DFT results

1. C-site P complexed with H in the vicinity of the interface between SiO<sub>2</sub> and basal-plane 4H-SiC, 3.8 Å into the 4H-SiC from interface 1, the Si face, (0001), of 4H-SiC against SiO2: HISS (remark: one site in one model; a metastable level in HSE06; the passivant doesn't stay bonded at the defect; the same calculation in HSE06 missed its lab check) position of the +2/+1 charge transition level relative to the valence-band maximum of 4H-SiC 2.27 eV, position of the +1/0 charge transition level relative to the valence-band maximum of 4H-SiC 1.10 eV